Computed values

PBEsol run on tetragonal ordered AuGa0.5Al0.5Se2 (space group I-42m, tetragonal) finished: volume = 24.1 Å³/atom